DFT results

Mn2Ge (P63/mmc); r2SCAN; shear modulus 45 GPa; Young modulus 115 GPa